Calculated properties

| formula | space group | theory | computed band gap [eV] |
|---|---|---|---|
| Mg<sub>11</sub>Al<sub>2</sub>O<sub>2</sub>(NH)<sub>2</sub>(CN<sub>2</sub>)<sub>9</sub>Cl<sub>2</sub> | P-3m1 | HSE06 | 0.99 |
| GaZrF<sub>7</sub> | P2<sub>1</sub> | HSE06 | 8.28 |
| Hf<sub>3</sub>Zr<sub>7</sub>TlC<sub>9</sub>Sb | P3m1 | r2SCAN | 0.00 |
| BeSnP<sub>2</sub> | I-42d | an optimally tuned hybrid with spin-orbit coupling | 1.63 |
| Cs<sub>11</sub>LiPd<sub>6</sub>I<sub>12</sub>Cl<sub>24</sub> | P1 | HSEsol | 1.77 |
| KCuZrTeSe2 | Pnma | r2SCAN | 0.08 |
| Ag<sub>32</sub>Cu<sub>15</sub>Ga<sub>2</sub>O<sub>4</sub>(PO<sub>4</sub>)<sub>15</sub> | P1 | HSE06 | 1.28 |
| Zn<sub>2</sub>PtO<sub>4</sub> | P1 | HSE06 | 2.73 |
| YF<sub>3</sub> | P-3c1 | HSE06 | 10.02 |
| LiTi<sub>7</sub>V<sub>7</sub>O<sub>24</sub>(SO<sub>4</sub>) | P1 | r2SCAN+U | 1.06 |
| MgZn<sub>3</sub>(SeH)Se<sub>3</sub>Cl | P2<sub>1</sub>/m | HSE06+D3 | 3.02 |
| YAcS3 | Pnma | r2SCAN+rVV10 | 2.89 |
| MoOsIr<sub>2</sub> | P2/m | r2SCAN | 0.00 |
| MgIn2O4 | P4122 | HSE06 | 3.05 |
| Sr<sub>19</sub>O<sub>18</sub>(O<sub>2</sub>) | P4/n | HSE06 | 4.24 |
| GeSiS3 | P21/c | HSE06 | 2.90 |